r2SCAN gives fluorine substituting for oxygen in amorphous InGaZnO4 with a low density of 4.75 g/cm³ (on O site, pre-defect bond distances to Ga/In/In = 1.82/2.15/2.16 Å) (remark: a learned potential made the glass; not checked against measurements; one site in one model) a reaction energy of filling the O vacancy (negative if favourable) (from ½F2, charge 0 when empty and +1 when filled, Fermi level at the conduction band minimum) of -4.47 eV and a reaction energy of filling the O vacancy (negative if favourable) (from ½F2, charge +2 when empty and +1 when filled, Fermi level at the conduction band minimum) of -4.68 eV.